Computed values

Cobalt on the tin site (Co$_{\mathrm{Sn}}$) in rutile SnO$_{2}$ (charge 0, spin 1/2, about D2h symmetry, nucleus: Sn with 6 O at 2.06 to 2.07 Å, 5.74 Å from the atom with the most spin, mean of 8 alike) was studied in HSE06 (remark: the isotropic part lacks core polarization), where its smallest-magnitude ¹¹⁹Sn A-tensor principal component equals -3.71 MHz, its intermediate-magnitude principal component of the tin-119 hyperfine interaction equals -3.89 MHz and its largest-magnitude principal value of the ¹¹⁹Sn hyperfine tensor equals -4.13 MHz.
Sn on Hf's site next to Ti on Hf's site in monoclinic HfO2 (P21/c) (charge +1, spin 1/2, about C1 symmetry, nucleus: Sn with 7 O at 2.03 to 2.37 Å, part of the defect, 2.27 Å from the atom with the most spin) was studied in HSE06 (remark: the isotropic part lacks core polarization), where its smallest-magnitude ¹¹⁹Sn A-tensor principal component equals 65.0 MHz, its intermediate-magnitude principal component of the tin-119 hyperfine interaction equals 69.2 MHz and its largest-magnitude principal value of the ¹¹⁹Sn hyperfine tensor equals 77.5 MHz.